First-principles data

crystal; space group; case; method; net magnetic moment of the simulation cell (spin only) [μB]; maximum local spin moment [μB]
calcium iodide; R-3m, No. 166; neutral point defect V_I, 36-atom cell; r2SCAN+rVV10; 1; 0.084
Li2FeAlO4; Pmn21, No. 31; point defect N_O (site 2 of 3), 1 in 16; PBEsol+U; 19; 4.058